With r2SCAN+U, we obtain for Co₁₅O₂₈ (P1̄) an electron effective mass of 12.00 m_0.